Crystal & System & Functional & Transition-state Bader charge of the reacting Ru atom [e] & Transition-state Bader charge of the reacting O atom [e] & Transition-state Bader charge of the reacting H atom [e] \\
\hline
bare (0001) face of ruthenium & reaction AcOH → OAc* + H* (by O-H scission; AcOH = acetic acid), in-plane cell area 1.01 nm² & r2SCAN+rVV10 & 0.06 & -1.15 & 0.24 \\